Calculations on TiTa₆Sn (No. 38) with DFT-r2SCAN yield a Drude plasma frequency of 4.12 eV, an RMS Fermi velocity of 3.48 ×10⁵ m/s, a ρ0λ product of 11.3 ×10⁻¹⁶ Ω m², a plasma frequency along the direction where it is lowest of 3.43 eV, an ωp,max of 5.17 eV and a product of resistivity and electron mean free path along the most favourable axis of 7.28 ×10⁻¹⁶ Ω m².